Computed values

According to optB86b-vdW on r2SCAN geometries, V<sub>W</sub> migration in ditungsten nitride (I4<sub>1</sub>/amd) (diffusion of the material's own atoms) (remark: not checked against measurements; may be off by 1 eV or more, as the host rearranges round the W vacancy; the host's order may not be its lowest; two searches gave different forms of the vacancy; activation energies built on it missed their lab check) has a migration barrier (in all three dimensions) of 5.35 eV.
According to PBEsol, diffusion of the Si self-interstitial in bulk NiSi2 (remark: the same calculation in r2SCAN missed its lab check; the defect's lowest form includes an antisite, and might come apart) has a migration barrier of 0.95 eV.